Task: estimate the r²SCAN result for Pd4SiGe3 (space group P2_1/m, No. 11) (under an applied pressure of 12 GPa).
Answer: distance from Si to its farthest first-shell neighbor 2.789 angstrom and relative volume variation -6.843 %

Q: What does PET-MAD-S 1.6 (machine-learned potential) give for GaIn4N3As2 (space group R3m, No. 160)?
A: The lowest optical-branch frequency at the BZ center (negative for an imaginary mode) is 26.71 1/cm.